- Os9Fe3B5 (Amm2): DFT (PBE) net magnetization 0.10 Bohr magnetons per atom
- CdI2-type HfS<sub>2</sub>: PBE+D3(BJ) cell length a 3.598 Å, lattice parameter c 5.756 Å, mass per unit volume 6.243 g/cm³, mean nearest-neighbour distance 2.536 Å; vs experiment: a = 3.64 Å (hexagonal), density 6.03 g/cm³
- ordered Mg<sub>0.5</sub>Cd<sub>0.25</sub>Zn<sub>0.25</sub>O (No. 8): DFT (PBEsol) formation enthalpy -1.92 eV atom⁻¹
- SnTiPb<sub>2</sub>O<sub>6</sub> (No. 139): PET-MAD-S 1.6 (machine-learned potential) cell volume per atom 12.9 Å³/atom
- Ni<sub>6</sub>BSi<sub>2</sub> (No. 189), uniaxial [0001] strain of +0.8%: DFT (PBEsol) average transverse strain -0.310 %
- ordered W<sub>0.5</sub>Mo<sub>0.5</sub>N (No. 194), (0001) plane strained biaxially by +0.8%: DFT (PBEsol) calculated band gap 0.00 eV
- Cd<sub>2</sub>MgSeTe<sub>2</sub> (No. 8): DFT (PBEsol) cell volume per atom 31.7 Å³/atom
- PbPS<sub>3</sub>, sheet, biaxially strained in plane by +1%: DFT (PBE) mean nearest-neighbour distance 2.250 Å, thickness d from the bottommost to the topmost atom 3.419 Å, min. S–1NN distance 2.053 Å, maximum first-shell bond length around sulfur 2.053 Å
- Al<sub>3</sub>Ga<sub>2</sub>BN<sub>6</sub> (No. 156): DFT (PBE) cell volume per atom 10.3 Å³/atom
- HgSiF<sub>6</sub> (No. 123): DFT-LDA formation enthalpy -2.19 eV atom⁻¹
- Co<sub>12</sub>TaTi<sub>3</sub> (No. 166): MACE-MPA-0 (machine-learned potential) formation enthalpy -0.26 eV atom⁻¹
- InSe, sheet: HSE06@PBE calculated direct gap E<sub>g</sub>,dir 2.075 eV
- TaTiGe2Si2 (F222): DFT (PBE) bulk modulus B 144 GPa
- NbAg<sub>2</sub>KS<sub>4</sub> (No. 121): DFT (PBE) (remark: doubtful) hole eff. mass (directional harmonic avg.) 0.557 m_e
- high tridymite (SiO<sub>2</sub>): DFT (PBEsol) softest optical mode frequency at q = 0 (negative if unstable) -80.56 cm-1
- Fe3Ni2 (P4/mmm): DFT (PBE) cell length a 2.498 Å, lattice parameter c 18.29 Å, mass per unit volume 8.295 g/cm³, mean nearest-neighbour distance 2.498 Å
- Al<sub>3</sub>CuIrMo<sub>3</sub> (No. 156): PET-MAD-S 1.6 (machine-learned potential) softest optical mode frequency at q = 0 (negative if unstable) 91.51 cm-1
- Al<sub>2</sub>InSb<sub>3</sub> (No. 156): HSE06@PBE calculated direct gap E<sub>g</sub>,dir 1.376 eV
- GeSi5N8 (I-4), +2% biaxial strain in the (110) plane: DFT (PBE) (remark: doubtful) hole eff. mass (directional harmonic avg.) 1.299 m_e, total energy per atom referenced to zero strain 12.36 meV per atom
- HfTiN (Cmmm): vdW-DF-C09 D(E) averaged from about 0.2 eV below to about 0.2 eV above E<sub>F</sub> 0.450 states/eV per atom
- ordered In<sub>0.5</sub>Ga<sub>0.5</sub>S (No. 187): PBE+D3(BJ) elastic modulus C<sub>13</sub> 11.25 GPa, elastic modulus C<sub>33</sub> 38.30 GPa, elastic modulus C<sub>44</sub> 9.36 GPa
- GaScSi<sub>2</sub>O<sub>7</sub> (No. 5), under 5 GPa: DFT (PBEsol) calculated direct gap E<sub>g</sub>,dir 4.337 eV
- InKOSe (No. 25), uniaxial [100] strain of +1.2%: MACE-MPA-0 (machine-learned potential) cell volume per atom 26.5 Å³/atom
- B2Te3 (R-3c): DFT-LDA cell volume per atom 25.1 Å³/atom